Calculated properties

Li2SiWO6 (space group R-3), R-3 order with 0% unlike pairs | vdW-DF-C09 (remark: doubtful: it includes the strain energy of another functional's geometry) | energy relative to the R3 order: 183.4 meV/atom